Calculated properties

Ti2TaZn (space group P4/mmm), (110) surface, 9.1 Å film
functional: BEEF-vdW
remark: doubtful: the cells may differ in a second way, such as a distortion that only some of them made, so their differences needn't come from the stated change
work function: 4.44 eV

TaZr5Si4 (space group P4/m), neutral native Si interstitial (Si_i), 30-atom host supercell
functional: r2SCAN meta-GGA
electronic density of states near the Fermi level (within about 0.4 eV): 0.474 states/eV per atom

WLa2O6 (space group P21/c), neutral O monovacancy (V_O) (site 1 of 3), 36-atom host supercell
functional: CAM-B3LYP
remark: doubtful
calculated largest energy gap near the Fermi level: 4.510 eV

Al4RhEuSi2 (space group P4/mmm), Pd atom occupying a Rh lattice site (Pd_Rh), 1 of 4 replaced
functional: DFT (PBEsol)
lattice constant a: 4.157 Å
lattice parameter c: 8.169 Å
mean dopant-site bond length (CN = 8): 2.528 Å
lattice volume change on a per-atom basis: 0.336 %

TiZnGa (space group P-6m2), (11-20) surface, 16.7 Å film
functional: HSE06 hybrid DFT
calculated electronic band gap: 0.00 eV

TiNi9Zn2 (space group P4/mmm)
functional: r2SCAN meta-GGA
electronic density of states near the Fermi level (within about 0.4 eV): 0.722 states/eV per atom
spin polarization near the Fermi level: -54.02 %
maximum local spin moment: 0.513 μB

Sn3VS3Se5 (space group Pm), freestanding sheet, 2-layer
functional: r2SCAN+D3(BJ)
net magnetic moment μ: 0.08 μ_B/atom

Ag2La2O5 (space group C2/m)
functional: SevenNet-0 (machine-learned potential)
remark: without LO-TO splitting
highest optical phonon frequency at Γ: 461 cm-1

CsNa2H2F (space group Immm), (010) surface, 11.5 Å film
functional: r2SCAN+rVV10
surface formation energy: 0.31 J/m^2

Nb3Cr (space group Fm-3m), neutral Cr vacancy, 32-atom cell
functional: HSE06 hybrid DFT
electronic density of states near the Fermi level (within about 0.4 eV): 0.990 states/eV per atom

NbBe12 (space group I4/mmm), neutral Be monovacancy (V_Be) (12-fold site), 52-atom supercell, Nb-rich conditions
functional: HSE06 hybrid DFT
remark: doubtful: it includes the strain energy of another functional's geometry
defect formation enthalpy ΔHf: 1.55 eV

Al2CuIr (space group Fm-3m)
functional: optB88-vdW
electronic density of states near the Fermi level (within about 0.4 eV): 0.374 states/eV per atom

In2AgMg9 (space group P4/mmm), Sn atom occupying an In lattice site (Sn_In), 1 of 8 replaced
functional: PET-OMAD-S (machine-learned potential)
substitution energy: -0.19 eV

CoMgAs (space group Pnma), (010) surface plane, thickness t = 7.9 Å
functional: HISS
remark: doubtful: it includes the strain energy of another functional's geometry
surface formation energy: 1.15 J/m^2

Ta3CSe3, neutral Se-on-C antisite defect (Se_C) in a sheet, 28-atom host supercell
functional: BEEF-vdW
calculated E_gap (HOMO-LUMO): 0.000 eV

Cu3Sr2Se2O2 (space group I4/mmm), neutral Sr monovacancy (V_Sr), 36-atom host supercell
functional: HSE06 hybrid DFT
remark: doubtful: a missing or small moment may come from starting with too little spin, or none
electronic density of states near the Fermi level (within about 0.4 eV): 0.281 states/eV per atom

Zr3Co4Ge4 (space group C2/m), Fe substituting for Co, 1 in 12
functional: r2SCAN meta-GGA
electronic density of states near the Fermi level (within about 0.4 eV): 0.551 states/eV per atom
spin polarization near the Fermi level: -27.58 %
M_tot per cell: 12.41 μB
maximum local spin moment: 2.668 μB

Cu2In (space group Fd-3m), neutral B interstitial, 24-atom cell
functional: HSE06 hybrid DFT
electronic density of states near the Fermi level (within about 0.4 eV): 0.170 states/eV per atom

Pd9ZrY2 (space group P4/mmm), neutral interstitial H (H_i), 24-atom cell, μi = μi(pure element)
functional: DFT (PBEsol)
defect formation enthalpy ΔHf: -0.48 eV

AlPd2 (space group Pnma)
functional: HSE06 hybrid DFT
electronic density of states near the Fermi level (within about 0.4 eV): 0.297 states/eV per atom

Mg2SiO4 (space group P-3m1), Au atom occupying a Si lattice site (Au_Si), 1 of 6 replaced
functional: AM05
remark: doubtful: it includes the strain energy of another functional's geometry
substitution energy: 10.72 eV

InScRb2Cl6 (space group R-3), neutral Rb monovacancy (V_Rb), 30-atom cell, μi = μi(pure element)
functional: WC
remark: doubtful: it includes the strain energy of another functional's geometry
defect formation enthalpy ΔHf: 4.68 eV

ordered Hf0.75Zr0.25C (space group P4/mmm), (110) surface plane, thickness t = 6.9 Å
functional: r2SCAN meta-GGA
nearest-neighbor distance averaged over all atoms: 2.270 Å
slab thickness between the outermost nuclei: 4.634 Å
shortest interatomic distance: 2.227 Å

Zr2Y3CaN6 (space group C2/m)
functional: PET-OMAD-S (machine-learned potential)
Hill-averaged shear modulus GH: 132.0 GPa
VRH Young's modulus: 320.7 GPa
VRH Poisson's ratio: 0.215
longitudinal sound velocity vl (polycrystalline): 7.801 km s⁻¹
aggregate shear-wave velocity VS: 4.702 km s⁻¹
Debye temperature from elastic constants: 653.5 K

Ni2CuAl (space group Pmmm), (110) surface, 6.2 Å film
functional: r2SCAN meta-GGA
nearest-neighbor distance averaged over all atoms: 2.412 Å
slab thickness between the outermost nuclei: 4.270 Å
shortest interatomic distance: 2.372 Å

NbHg2F6 (space group P-31m), neutral Hg monovacancy (V_Hg), 27-atom host supercell
functional: r2SCAN+SOC
electronic density of states near the Fermi level (within about 0.4 eV): 0.066 states/eV per atom

SnMgPAs (space group I212121), Ca atom occupying a Mg lattice site (Ca_Mg), 1 of 10 replaced
functional: r2SCAN meta-GGA
substitution energy: -0.40 eV

K6O2Se (space group P-31m), (11-20) surface plane, thickness t = 6.9 Å
functional: HISS+SOC
calculated electronic band gap: 2.14 eV

CoCuSn4 (space group R-3m), (11-20) surface, 6.6 Å film
functional: HSE06 hybrid DFT
electronic density of states near the Fermi level (within about 0.2 eV): 0.509 states/eV per atom

GaFe6 (space group R-3m)
functional: MACE-MPA-0 (machine-learned potential)
formation energy: -0.07 eV/atom

BiAu2Mg (space group P4/mmm)
functional: MS0
remark: doubtful
electronic density of states near the Fermi level (within about 0.4 eV): 0.344 states/eV per atom

A15 W, substitutional In (In_W) (12-fold site), 1 of 32 replaced
functional: DFT (PBEsol)
substitution energy: 1.77 eV